When a Mo(Ti) (q = 0) center in tetragonal Ti₂MoAu (P4/mmm, tetragonal) (32-atom cell, chemical potentials of the pure elements) is calculated with PET-OMat-S (machine-learned potential), the formation energy is 0.94 eV.